formula, space group, system, functional, remark, result
As4SeS, Pc, at 3 GPa, r²SCAN+D3(BJ), -, longest distance from S to its first shell of neighbours 2.179 Å; change in volume -8.716 %
HfW3S4O4, Cmmm, +1.5% biaxial strain in the (001) plane, PBE, -, longest distance from S to its first shell of neighbours 2.483 Å; strain normal to the (001) plane -1.169 %
FeTi2S4, C2/m, +3% equibiaxial strain in (001), PBEsol, -, longest distance from S to its first shell of neighbours 2.480 Å; strain normal to the (001) plane -1.750 %
nickel thiophosphate, C2/m, [010] axis strained uniaxially by +3.6%, PBE+D3(BJ), not the ground state, longest distance from S to its first shell of neighbours 2.060 Å; mean transverse strain -0.814 %
TaNbS5, Amm2, 3 GPa, PBE, -, longest distance from S to its first shell of neighbours 2.538 Å; change in volume -3.881 %
Mo2VReS8, Pmm2, -, PBE+D3(BJ), -, longest distance from S to its first shell of neighbours 2.413 Å
CdMg2ZnS3Se, Cm, +1.2% equibiaxial strain in (001), r2SCAN, -, longest distance from S to its first shell of neighbours 2.556 Å; strain normal to the (001) plane -1.692 %
rubidium fluorosulfite, P2_1/m, +1% equibiaxial strain in (001), PBEsol, -, longest distance from S to its first shell of neighbours 1.477 Å; strain normal to the (001) plane -0.476 %
In5S5Cl, P2_1/m, +1.5% equibiaxial strain in (001), PBE, -, longest distance from S to its first shell of neighbours 2.740 Å; strain normal to the (001) plane -1.774 %
Sr2Pb2O3S, Fmm2, -0.8% equibiaxial strain in (001), rev-vdW-DF2, -, longest distance from S to its first shell of neighbours 2.871 Å; strain normal to the (001) plane 1.347 %
SnWS2Se2, P2/m, at 1 GPa, rev-vdW-DF2, -, longest distance from S to its first shell of neighbours 2.682 Å; change in volume -2.740 %
Sn3S2Se, Immm, -2% equibiaxial strain in (100), PBEsol, -, longest distance from S to its first shell of neighbours 2.876 Å; strain normal to the (100) plane 1.586 %
monoclinic Cu2GeS3, Cc, -1% biaxial strain in the (001) plane, PBEsol, -, longest distance from S to its first shell of neighbours 2.357 Å; strain normal to the (001) plane 0.750 %
NbWS2Se2, Pm, [010] axis strained uniaxially by -1.5%, PBE+D3(BJ), -, longest distance from S to its first shell of neighbours 2.442 Å; mean transverse strain 0.285 %
Mo2SbS2, P2_1/m, -1% equibiaxial strain in (001), PBEsol, -, longest distance from S to its first shell of neighbours 2.546 Å; strain normal to the (001) plane 0.919 %
Ru2SnSeS2, Pc, [010] axis strained uniaxially by +3%, PBEsol, -, longest distance from S to its first shell of neighbours 2.555 Å; mean transverse strain -0.734 %
MnReS4, P-1, -, PBE+D3(BJ), -, longest distance from S to its first shell of neighbours 2.476 Å
ZrSnS4, P2/m, [001] axis strained uniaxially by -2%, PBE+D3(BJ), -, longest distance from S to its first shell of neighbours 2.622 Å; mean transverse strain 0.765 %
W2Mo2S3Se5, Cm, +2% equibiaxial strain in (100), r²SCAN+D3(BJ), -, longest distance from S to its first shell of neighbours 2.443 Å; strain normal to the (100) plane -0.800 %
TiSnS4, Cm, -2% equibiaxial strain in (100), r²SCAN+D3(BJ), -, longest distance from S to its first shell of neighbours 2.586 Å; strain normal to the (100) plane 1.253 %
SrC2N2S2, C2/c, -1% equibiaxial strain in (001), r2SCAN, -, longest distance from S to its first shell of neighbours 1.617 Å; strain normal to the (001) plane 0.606 %
ordered MoS0.75Se1.25, Pm, [100] axis strained uniaxially by -0.5%, PBE+D3(BJ), -, longest distance from S to its first shell of neighbours 2.404 Å; mean transverse strain 0.095 %
HfZrSn2S8, Pm, -2% equibiaxial strain in (001), PBE+D3(BJ), -, longest distance from S to its first shell of neighbours 2.654 Å; strain normal to the (001) plane 1.973 %
LiNbSO, Pmm2, -2.4% uniaxial strain along [100], PBE, -, longest distance from S to its first shell of neighbours 2.396 Å; mean transverse strain 0.513 %
ordered MoS1.75Se0.25, Cm, [010] axis strained uniaxially by +0.5%, r²SCAN+D3(BJ), -, longest distance from S to its first shell of neighbours 2.408 Å; mean transverse strain -0.092 %
ordered GeS0.5Se0.5, Pmc2_1, -1.5% equibiaxial strain in (001), rev-vdW-DF2, -, longest distance from S to its first shell of neighbours 2.477 Å; strain normal to the (001) plane 0.474 %
Sn2S3Se, Pmc21, -2% uniaxial strain along [010], PBE+D3(BJ), -, longest distance from S to its first shell of neighbours 2.607 Å; mean transverse strain 0.542 %
YCuOS, Pmm2, -, PBEsol, -, longest distance from S to its first shell of neighbours 2.320 Å
BiIr2NbS8, Pmn2_1, +1% equibiaxial strain in (001), r²SCAN+D3(BJ), -, longest distance from S to its first shell of neighbours 2.657 Å; strain normal to the (001) plane -0.944 %
NbWMo2S8, Pmm2, -, PBE+D3(BJ), -, longest distance from S to its first shell of neighbours 2.444 Å
Bi4SSeTe4, C2/m, at 4 GPa, PBE+D3(BJ), -, longest distance from S to its first shell of neighbours 2.954 Å; change in volume -7.687 %
ordered W0.25Mo0.75S2, Imm2, +1% equibiaxial strain in (010), PBE+D3(BJ), -, longest distance from S to its first shell of neighbours 2.414 Å; strain normal to the (010) plane -0.324 %